Sn3PdSr (space group I4mm); OFR2; calculated band gap: 0.00 eV